First-principles data

An O atom (bonded to 2 In and 2 Ga; 3.04 Å from the defect) at interstitial H (charge -1; as a hydroxyl; nearest metals Ga at 2.4 Å, Ga at 2.4 Å, In at 2.6 Å, In at 2.7 Å and In at 2.9 Å) in a-InGaZnO4 (cooling rate 3 K/ps) was studied in LAK on r²SCAN geometries (remark: such values missed their lab check; a learned potential made the glass; metals trap two of the electrons, and in HSE06 such forms are almost never as stable as charge +1), where its quadrupole coupling C_Q of ¹⁷O equals 2.04 MHz.
A Zn atom (bonded to 4 O at 1.90 to 2.11 Å; 7.1 Å into the amorphous In3GaZn2O8 from the interface) in a stack of amorphous Al2O3/amorphous In3GaZn2O8 heterostructure was studied in r²SCAN ΔSCF on HSE06 geometries (remark: atoms' shifts narrowly missed their lab check; one small model of the interface), where its core-level Zn 2p binding-energy shift (relative to the mean line inside the amorphous In3GaZn2O8) equals 0.33 eV.
Within HISS, the point defect V(Zn) in OZn (N↑ − N↓ equivalent to 3 μB at q = +1 and 2 μB at q = 0) (remark: from an extrapolated curve; such barriers missed their lab check, and real ones can be far lower) is found to have a classical capture barrier from the configuration-coordinate curves (electron capture at charge +1) of 0.46 eV.
Within r²SCAN on r²SCAN+rVV10 geometries, intact adsorbed MeOH on hydroxylated (0001) surface of α-Al2O3 with a bridging OH density of 15.3 nm⁻² (surface coverage 0.73 nm⁻²) is found to have a shift of the vacuum level by the adsorbate (relative to the adsorbate-free surface) of 0.16 eV.
A surface Si atom (bonded to 3 Si, and to Cl of the adsorbate; 0.4 Å below the adsorbate-free surface's top heavy atom; one of 4 alike) beside reacted GeCl4 (split into Cl2Ge (on Si) and 2 × Cl (on Si)) on clean Si(100)-p(2×2) with buckled dimers (surface coverage 0.85 nm⁻²) was studied in r²SCAN+rVV10 (remark: other products may be lower), where its shortest bond length Si-Si equals 2.35 Å, its longest bond length Si-Si equals 2.41 Å and its bond length Si-Cl (to the adsorbate) equals 2.31 Å.
Within optB88-vdW on rev-vdW-DF2 geometries, an ordered monolayer of the alkyne C6H10 (R-C≡CH → RCC* + ½ H2, R = butyl) on bare (110)-oriented molybdenum surface (packing density 4.77 molecules/nm², 1 per supercell) (remark: not checked against measurements) is found to have a reaction energy per molecule (from the uncoated surface and the gas, negative if favourable) of -3.56 eV.
Within r²SCAN, monoclinic HfO2, space group P21/c, doped with magnesium (3.12% of cation sites) and containing 1.56% compensating oxygen vacancies (film constrained in plane to the (111) net of the polar phase, biaxially strained by 0%, own lowest-energy orientation, alloy modeled by one Hf31MgO63 SQS) (remark: not checked against measurements; the monoclinic phase is strongly distorted) is found to have an energy relative to the polar Pca21 film of 23.7 meV per formula unit.
Within r²SCAN+rVV10, a single Cu adatom on fcc Co(111) (remark: this method missed its lab check on barriers) is found to have a hopping diffusion barrier in the easiest direction of 0.058 eV.